Calculated properties

r²SCAN+rVV10 gives B2H6 adsorbed on monolayer WS2 (freestanding) (molecular adsorbate, areal density 0.72 nm⁻²) a closest-contact distance between adsorbate H and surface S atoms not bonded to each other of 2.95 Å and a largest change in B–H bond distance upon adsorption of 0.003 Å.